ClF₃GePb (P2₁3, #198) | r²SCAN+rVV10 | magnetization M 0.00 μB/atom
Bi₂Br₂Sn (R3̄m, #166) | HSE06+D3 | magnetization M 0.00 μB/atom
Cu₃Li (Pm3̄m, #221) | r2SCAN | magnetization M 0.00 μB/atom
L10 GaTi (P4/mmm, #123) | r2SCAN | magnetization M 0.00 μB/atom
Be4PoSe3 (P3m1) | r²SCAN+rVV10 | magnetization M 0.00 μB/atom
AgO₈Pd₆Y (Pm3̄, #200) | r2SCAN | magnetization M 0.00 μB/atom
As₃Ga₂InTeZn (Cmc2₁, #36) | r2SCAN | magnetization M 0.00 μB/atom
Cl₂FNi₂O₄ScSr₂ (Cmcm, #63) | r²SCAN+rVV10 | magnetization M 0.00 μB/atom